DFT results

| Crystal | Symmetry | Functional | Remark | Formation energy [eV per atom] |
|---|---|---|---|---|
| Ta4Se3S5 | No. 156 | r2SCAN+rVV10 | doubtful: it includes the strain energy of another functional's geometry | -1.11 |
| Au5Tl | No. 65 | PET-OMat-S (machine-learned potential) | doubtful: it relaxed to a cell whose proportions differ from the given one's by over 8% | 0.05 |